Computed values

formula	symmetry	case	functional	effective mass of electrons [m0]
WMoSe2Te2	Imm2	+1% uniaxial strain along [001]	PBE+D3(BJ)	0.51
O8 Si1 Zr3	P-43m, no. 215	under uniaxial strain of +3.6% in the [110] direction	GLLB-SC	2.78
ordered Mg0.5Zn0.5Se	Cm, no. 8	-	GGA-PBEsol	0.14
WMoS2Se2	P-6m2	-	LDA (VWN)	0.49